First-principles data

crystal	symmetry	case	method	result
Zn3Cd3S2Te4	Pm	-	r2SCAN	volume 28.4 Å³/atom
Mo6Nb4TiTa	Cmmm	2 + 2 superlattice	r2SCAN	mean distance from Ta to its 8 nearest neighbours 2.785 Å
InSc3S6	R3	-	PBEsol	mean electron effective mass 0.72 m_e
VTaBi2O8	P2/c	2 + 2 superlattice	HSE06	volume 15.0 Å³/atom
BiMgSr	I4/mmm	-	PET-OMat-S (machine-learned potential)	bulk modulus 33 GPa
SnPb3O	Pm-3m	-	HISS	density of states within about 0.4 eV of the Fermi level 0.254 states/eV per atom; highest zone-centre vibration of the computed cell 75.88 cm⁻¹
ScHBr2	P63/mmc	-	rev-vdW-DF2	hole mass (harmonic mean over directions) 1.343 m_e
Ba4ZnCd	P4/mmm	1 + 1 superlattice	HSE06	calculated band gap 0.00 eV
NbTaHf2Si2	Pma2	1 + 1 superlattice	PBEsol	volume 16.9 Å³/atom
LaScPd2InGa	P2/m	1 + 1 superlattice	PBEsol	volume 20.5 Å³/atom
CaGeN	P4/nmm	-	PBEsol	bulk modulus 89 GPa
NbWB4	R-3m	2 + 2 superlattice	PBEsol	volume 9.4 Å³/atom